Calculated properties

We ran r2SCAN molecular dynamics on a recoiling O atom in Si2N2O (sinoite structure, axes c < b < a, bonded to 2 Si, 200-atom cell at 0 K, kicked along [-0.39 1 -0.21], 48° from pointing at a bonded neighbour, on a line that passes 0.6 Å from the N atom 2.6 Å ahead) (remark: this method missed its lab check in oxides; from the kinematics of one head-on collision with a free atom) and found that its minimum incident H ion energy to transfer the threshold displacement energy (any surviving defect) is 96.8 eV, its minimum incident He ion energy to transfer the threshold displacement energy (any surviving defect) is 33.7 eV, its minimum incident B ion energy to transfer the threshold displacement energy (any surviving defect) is 22.4 eV, its minimum incident F ion energy to transfer the threshold displacement energy (any surviving defect) is 21.8 eV, its minimum incident Ar ion energy to transfer the threshold displacement energy (any surviving defect) is 26.4 eV and its minimum incident As ion energy to transfer the threshold displacement energy (any surviving defect) is 37.2 eV.
When a primary knock-on molybdenum atom in MoS2 (molybdenum disulphide) (2H polytype, bonded to 6 S, 150-atom cell at 0 K, at r2SCAN+rVV10's lattice, kicked along [-1 0.73 0.27 -0.02], 55° from pointing at a bonded neighbour, on a line that passes 0.8 Å from the Mo atom 3.1 Å ahead) is calculated with r2SCAN molecular dynamics (remark: not checked against measurements; from the kinematics of one head-on collision with a free atom), the minimum incident H ion energy to transfer the threshold displacement energy (any surviving defect) is 996 eV, the minimum incident He ion energy to transfer the threshold displacement energy (any surviving defect) is 267 eV, the minimum incident B ion energy to transfer the threshold displacement energy (any surviving defect) is 113 eV, the minimum incident F ion energy to transfer the threshold displacement energy (any surviving defect) is 74.3 eV, the minimum incident Ar ion energy to transfer the threshold displacement energy (any surviving defect) is 49.4 eV and the minimum incident As ion energy to transfer the threshold displacement energy (any surviving defect) is 41.6 eV.